Compound & Case & Functional & Mo 3d5/2 BE (vs. E$_F$, one-point calibration to experiment) [eV] & E$_B$(Mo 3d5/2) − E$_B$(substrate Mo 3d5/2) [eV] \\
\hline
uncovered (110) face of molybdenum & surface Mo atom (bonded to H and 10 Mo, and to C of the adsorbate; level with the adsorbate-free surface's top heavy atom) beside intact adsorbed MeCHO, coverage 0.89 per nm² & PBEsol ΔSCF on r²SCAN+rVV10 geometries & 227.72 & -0.18 \\